Calculated properties

With HSE06 on r²SCAN geometries, we obtain for a Ga atom (bonded to 4 O; 3.97 Å from the defect) at an O vacancy (charge +2; the missing O was bonded to 1 In, 1 Ga and 1 Zn; nearest metals Ga at 1.7 Å, Zn at 2.4 Å, In at 2.9 Å, Zn at 3.1 Å and In at 3.6 Å) in a-InGaZnO4 (cooling rate 270 K/ps) (remark: such values missed their lab check; a learned potential made the glass; the structure isn't a minimum in HSE06) a ⁷¹Ga C_Q of 17.7 MHz.